First-principles data

Within time-dependent r²SCAN, Li2Th2Si3 (space group #63) is found to have a main peak of electron energy loss by TDDFT of 15.6 eV.

SbI4 (space group #215) was studied in r²SCAN+rVV10, where its net moment equals 0.00 μB per atom.

Mg6Pd3Sn (space group P-3m1) was studied in r2SCAN, where its plasma energy in r2SCAN equals 4.77 eV, its resistivity at 300 K of a square wire 8 nm wide in r2SCAN equals 24.8 μΩ cm, its phonon-limited resistivity at 77 K by Ziman's formula in r2SCAN equals 2.08 μΩ cm, its Drude lifetime of the electrons at 300 K in r2SCAN equals 16.6 fs, its rise of the phonon-limited resistivity with temperature at 300 K in r2SCAN equals 0.365 % per K and its ratio of the highest to the lowest resistivity by direction in r2SCAN equals 1.39.

Ba6Sr2Pd (space group #225) was studied in r²SCAN+rVV10, where its volume equals 57.0 Å³ per atom.

pyrochlore NiF3 was studied in r2SCAN, where its chroma C* equals 17, its lightness L* equals 37, its redness a* equals 16, its yellowness b* equals -6, its share of sunlight that a flat surface absorbs equals 77 % and its transmittance of daylight through a film 200 nm thick equals 8 %.

Within r²SCAN, Reuss's bound at 300 K, MnGeO4 (space group Cmmm) is found to have a Reuss bulk modulus at 300 K by r2SCAN of 239.5 GPa.

Within r2SCAN, AgMg2AlS4(101) (space group #121) (remark: may be polar) is found to have a surface energy of 0.89 J/m².

Within OFR2, Cr3IrN (space group #221) is found to have a density of 10.76 g/cm³ and a states at Fermi level of 0.77 per eV per atom.